* tetragonal Zr3Fe2Ir (P4/mmm): r2SCAN interband ε2 (0.5 eV) 49, interband ε2 (0.75 eV) 41, interband ε2 (1 eV) 35, interband ε2 (1.25 eV) 31, interband ε2 (1.5 eV) 29, interband ε2 (2 eV) 21